Simulation summary

| Formula | Symmetry | Case | Theory | Result |
|---|---|---|---|---|
| CoPt<sub>7</sub> | Fm-3m, cubic | - | HISS | volume per atom 15 Å³/atom |
| LaRh3B | Pm-3m | - | r²SCAN+rVV10 | D(E) averaged from about 0.2 eV below to about 0.2 eV above E<sub>F</sub> 0.709 states/eV per atom; modulus of rigidity (Hill average) 69.28 GPa; Hill Young's modulus E<sub>H</sub> 184.6 GPa; stiffness matrix element C11 320.2 GPa; stiffness matrix element C12 115.7 GPa; stiffness matrix element C44 53.14 GPa |
| LaCoIrAsP | C222 | - | HISS | volume per atom 17 Å³/atom |
| Mo<sub>3</sub>Co<sub>4</sub>Sn<sub>2</sub> | P-3m1, trigonal | +1.12% shear strain between [1-100] and [0001] | HISS | D(E) averaged from about 0.2 eV below to about 0.2 eV above E<sub>F</sub> 0.331 states/eV per atom; DOS spin polarization near E<sub>F</sub> 20.86 %; highest spin magnetic moment among all atomic sites 1.832 μB |